First-principles data

With r2SCAN, we obtain for AlMn₂O₆Sb (R3, rhombohedral) a formation enthalpy of -2.2 eV per atom.
With r2SCAN+rVV10, we obtain for HNaSe₂V₂ (P4/mmm, tetragonal) a formation enthalpy of -0.9 eV per atom.
With r2SCAN+rVV10, we obtain for In₂MgS₂ (P-3m1, trigonal) a formation enthalpy of -0.9 eV per atom.
With r2SCAN, we obtain for B₂Be₁₅C₇ (R3m, rhombohedral) a formation enthalpy of -0.2 eV per atom.
With r2SCAN, we obtain for CuF₆K (R-3, rhombohedral) a formation enthalpy of -1.6 eV per atom.
Calculations on rubidium hexafluororuthenate(V) (R-3, rhombohedral) with r2SCAN+rVV10 yield a formation enthalpy of -2.4 eV per atom.
With r2SCAN, we obtain for FeH₅LiTh (P-4m2, tetragonal) a formation enthalpy of -0.4 eV per atom.
With r2SCAN, we obtain for YSeF (I4/mmm) a formation enthalpy of -3.2 eV per atom.
With r2SCAN+rVV10, we obtain for Ba₃Cl₃P (Pm-3m, cubic) a formation enthalpy of -2.4 eV per atom.
With r2SCAN+rVV10, we obtain for BaIn2Te4 (Cccm) a formation enthalpy of -1.0 eV per atom.
With r2SCAN+U, we obtain for NaNi3O6 (Cm) a formation enthalpy of -1.0 eV per atom.
With PBEsol, we obtain for BNi₆Si₂ (P-62m, hexagonal) a formation enthalpy of -0.5 eV per atom.
Calculations on Ba₃Mn₅O₈ (P-4, tetragonal) with r2SCAN+U yield a formation enthalpy of -2.2 eV per atom.
Calculations on Ba₂CdO₆Te (Fm-3m, cubic) with PBE yield a formation enthalpy of -1.9 eV per atom.
Calculations on Ba₂N₂OsPt (P-3m1, trigonal) with r2SCAN+rVV10 yield a formation enthalpy of -0.6 eV per atom.
Calculations on trirutile ferrous tantalate with PBE yield a formation enthalpy of -2.4 eV per atom.
Calculations on Cs2NaYBi2 (Ibam) with r2SCAN+rVV10 yield a formation enthalpy of -0.8 eV per atom.
Calculations on Al₂LaNi₂ (P-3m1, trigonal) with r2SCAN yield a formation enthalpy of -0.3 eV per atom.
With r2SCAN+U, we obtain for CrO₄Y₂ (I4/mmm, tetragonal) a formation enthalpy of -3.3 eV per atom.
With r2SCAN+U, we obtain for F₅FeMn (P4/n, tetragonal) a formation enthalpy of -2.7 eV per atom.
Calculations on dimagnesium tricarbide (Fdd2, orthorhombic) with r2SCAN+rVV10 yield a formation enthalpy of 0.1 eV per atom. In experiments on Mg2C3 (hexagonal), the formation enthalpy is 79.5 kJ/mol (298.15 K).
Calculations on Bi₂CGd₄ (I4/mmm, tetragonal) with r2SCAN yield a formation enthalpy of -0.8 eV per atom.
Calculations on Ca₄CoO₅ (R-3m, rhombohedral) with r2SCAN+rVV10 yield a formation enthalpy of -2.8 eV per atom.
With r2SCAN+rVV10, we obtain for Gd2Y3P4 (P-3m1) a formation enthalpy of -1.7 eV per atom.
Calculations on Suzuki-type Cl₈FeLi₆ with r2SCAN+U yield a formation enthalpy of -1.9 eV per atom.
Calculations on rhombohedral chromium sesquiselenide with r2SCAN yield a formation enthalpy of -0.8 eV per atom. In experiments on Cr2Se3 (γ), the formation enthalpy is -246.7 kJ/mol (298.15 K, from Gibbs energy at 453 K and calorimetric entropies, electrochemical cell).
Calculations on C3O3N3Cl3 (Pbcn) with r2SCAN+D4 yield a formation enthalpy of -0.3 eV per atom.
Calculations on As₂Co₂Y (I4/mmm, tetragonal) with PBE yield a formation enthalpy of -0.7 eV per atom.
With r2SCAN, we obtain for ZnMoN2 (P63mc) a formation enthalpy of -0.4 eV per atom.
With r2SCAN, we obtain for B₂MoTi (Amm2, orthorhombic) a formation enthalpy of -0.9 eV per atom.
Calculations on CaMnP₂ (Amm2, orthorhombic) with r2SCAN yield a formation enthalpy of -0.9 eV per atom.
With r2SCAN, we obtain for Ca₂DyP₃Pt₇ (I-4m2, tetragonal) a formation enthalpy of -1.2 eV per atom.